Simulation summary

Within PBEsol on HSE06 geometries, hydrogen at an interstitial site next to a tin-for-gallium substitution in hexagonal gallium nitride (q = +1, S = 1/2, approximate Cs symmetry) (remark: this charge is never the stable one) is found to have a summed spin population Σρ(Ga) of 0.07 electrons, a summed spin population Σρ(H) of 0.05 electrons, a summed spin population Σρ(N) of 0.52 electrons and a summed spin population Σρ(Sn) of 0.35 electrons.